Computed values

Calculations on the third transition state in the aqueous cleavage of the Ge-Ge bond of Ge(OH)F2-GeH3 (a cluster model of germanium) by OH⁻ (3 further explicit waters, etchant at 1 mol/L, associative path; at this point: H transfer) with B3LYP-D4/C-PCM yield a Ge(central)–Ge(leaving) bond length of 4.181 angstrom and a magnitude of the unstable-mode frequency of 1158 1/cm.
Calculations on Cu-doped Σ3 (111)[1-10] symmetric tilt grain boundary in bcc W (solute swapped for a W atom 2.9 Å from the plane of the boundary, one per 0.70 nm² of boundary area) with r²SCAN (remark: this method missed its lab check) yield a segregation energy relative to a substitutional site in bulk W (negative = favorable segregation) of 0.23 eV.
With RPBE//rev-vdW-DF2, we obtain for adsorbed N2H4 on Rh(111) (cyclopentadienyl precoverage 1.9 nm⁻²) (1.57 nm² surface supercell) (remark: the same calculation in rev-vdW-DF2 missed its lab check on clean surfaces) an adsorption energy E_ads (negative = bound) of -0.39 eV.
With HSE06 on r²SCAN geometries, we obtain for an O atom (of a hydroxyl; neighbours Zn at 2.18 Å (which has 6 O), In at 2.20 Å (3 O), In at 2.28 Å (6 O); H at 1.001 Å; 1.0 Å from the defect) at interstitial H (charge -1; as a hydroxyl; nearest metals Zn at 2.2 Å, In at 2.4 Å, In at 2.6 Å, In at 2.8 Å and Ga at 3.3 Å) in a-In–Ga–Zn–O with cation ratio In:Ga:Zn = 2:3:1 (remark: such values missed their lab check; a learned potential made the glass; metals trap two of the electrons, and in HSE06 such forms are almost never as stable as charge +1) a nuclear quadrupole coupling constant C_Q of ¹⁷O of -4.06 MHz and an electric field gradient asymmetry parameter of 0.82.
With DD-RSH-CAM, we obtain for Se_N in Si2CN4 in Aea2, orthorhombic (Wyckoff 8b site, 1-fold coordinated by C, mean neighbour distance 1.21 Å) (remark: this method missed its lab check) a (+1/0) thermodynamic transition level above the valence band edge of 3.51 eV, a donor ionization energy (+1/0) of 3.95 eV, an acceptor ionization energy (0/−1) of 4.57 eV and a (0/−1) thermodynamic transition level below the conduction band edge of 2.89 eV.
With HSE06, we obtain for Ca_Al in ordered AlSb0.125As0.875 in F-43m, cubic (ordered alloy, 16e Wyckoff site, 4-fold As coordination, average bond length 2.48 Å) (remark: may be too deep; not checked against measurements) an acceptor ionization energy (0/−1) of 0.11 eV and a (0/−1) thermodynamic transition level below the conduction band edge of 1.55 eV.
With HSE06, we obtain for the oxygen vacancy with an added hydrogen atom near the interface of SiO2 deposited on the polar faces of Al0.25Ga0.75N (1.0 Å into a-SiO2 from interface 1, where SiO2 meets the metal-polar (0001) face of Al0.25Ga0.75N) (remark: one site in one model) a total spin moment in charge state -1 of 0.00 Bohr magnetons, a d(H–Si), shortest bond of the H atom, q = -1 of 1.575 angstrom and an atomic charge of H in the intrinsic atomic orbital basis, charge state -1 of -0.22 e.
With RPBE ΔSCF on r²SCAN+rVV10 geometries, we obtain for a Cl atom (bonded to W) of intact adsorbed WCl6 on bare NiAl(110) (coverage 1.08 per nm²) (remark: not checked against measurements; partly dissociated, with a bond stretched by over 18%; may be in another magnetic state; at best metastable, as a reacted form is lower; a charge-transfer final state, so the main line may lie higher) a Cl 2p3/2 binding energy shift relative to Cl bonded to W in gas-phase WCl6 (work function of the adsorbate-free surface added) of -3.40 eV.
With r²SCAN + T-matrix, we obtain for Ti_i in cubic BAs in F-43m, cubic (q = +1, 3 unpaired spins) (remark: not checked against measurements; leaves out scattering by the defect's spin or reorientation) a lowest-lying phonon scattering resonance frequency, phase-shift derived, sharp or broad of 6.5 THz.
With r²SCAN+rVV10, we obtain for the reaction Si-O + HBr → Si-Br + H-O of one molecule with one Si-O bond in F-doped silicon oxide (SiOF) with 7 at.% F (amorphous Si36F8O68 model) (one bond chosen as representative, 1.62 Å long, coordination 4 O at the attacked Si and 2 Si at the leaving O, angle at that O 150°) (remark: this method missed its lab check on reaction energies; the glass is a bond-switching model) a free energy change of the reaction at 25 °C with every gaseous species at 1 bar of 1.58 eV, a free energy change of the reaction at 400 °C with every gaseous species at 1 bar of 2.15 eV and a free energy change of the reaction at 900 °C with every gaseous species at 1 bar of 2.88 eV.
Calculations on the Cd_Ga-As_N associate in α-GaN (charge 0, spin 1/2, about Cs symmetry, nucleus: Ga with 3 N at 1.92 to 1.94 Å and 1 As at 2.27 Å, 2.27 Å from the atom with the most spin, mean of 2 alike) with HSE06 (remark: the isotropic part lacks core polarization) yield a smallest-magnitude principal value of the ⁶⁹Ga hyperfine tensor of -42.9 MHz, an intermediate-magnitude principal value of the ⁶⁹Ga hyperfine tensor of -49.5 MHz and a ⁶⁹Ga A-tensor eigenvalue of largest magnitude of -50.7 MHz.
Calculations on the reaction Si-H + NH3 → Si-NH2 + H2 of one molecule with one Si-H bond in amorphous Si:H at 10 at.% H concentration (cell composition H12Si108) (lowest located in a site search for this bond type) with rev-vdW-DF2 on r²SCAN+rVV10 geometries (remark: the same calculation in r2SCAN+rVV10 missed its lab check on reaction energies; a learned potential made the glass; some cells of the glass have a lower form) yield a ΔEr (free gas + empty glass → reacted glass + free gaseous byproduct, < 0 if favorable) of -0.49 eV.
With r²SCAN+rVV10, we obtain for the reaction N-H* + SiH2Cl2 → N-SiH2Cl* + HCl (first ligand exchange) on Si(100)-(2×1) with 0.5 ML NH2 and 0.5 ML H, one of each per dimer, every NH2 on the same side of the dimer row (surface cell area 1.18 nm²) (remark: the saddle covers only part of the step) a ZPE correction to the activation barrier, relative to the adsorbed state of -0.12 eV.
With ωB97M-V//r²SCAN+rVV10, we obtain for the ligand transfer F* + HCOOH → HCOO* + HF, which hands HCOO to a top Al atom (originally bonded to 2 O and 2 F) on amorphous Al2O3 with 7.2 F/nm² (surface unit cell of 1.11 nm²) (remark: not checked against measurements; one patch of a glass that a learned potential made; the surface is metastable, as it has a lower form) an adsorption energy of the reactant in the initial state, negative when bound of -1.08 eV and a reaction energy from the separated reactants to the separated products, in the surface's lowest form found of -0.29 eV.
Calculations on a Zn atom (bonded to 4 O at 1.89 to 2.03 Å) in a-In–Ga–Zn–O with cation ratio In:Ga:Zn = 1:3:6 (melt-quench model no. 6, without defects) with LAK on r²SCAN geometries (remark: such values missed their lab check; a learned potential made the glass) yield a zinc-67 quadrupolar coupling C_Q of 20.5 MHz.
Calculations on antipolar orthorhombic (Pbca) HfO2 with Eu on 18.8% of the cation sites and compensating vacancies on 4.69% of the O sites (stress-free, one quasi-random Hf26Eu6O61 cell) with r²SCAN+rVV10 (remark: a more distorted form of the stress-free antipolar phase is lower) yield an effective coordination number around Eu of 6.9, an average bond length of Eu of 2.347 angstrom, an effective coordination number around Hf of 6.5, an average bond length of Hf of 2.125 angstrom, an effective coordination number around O of 3.3 and an average bond length of O of 2.147 angstrom.